Simulation summary

Calculations on monoclinic Hf2Zr4C3N3 (C2/m) with DFT-LDA yield a formation enthalpy of -1.46 eV per atom.
Calculations on orthorhombic WGeSi (Cmcm) with r2SCAN meta-GGA (remark: doubtful: it includes the strain energy of another functional's geometry) yield a formation enthalpy of -0.06 eV per atom.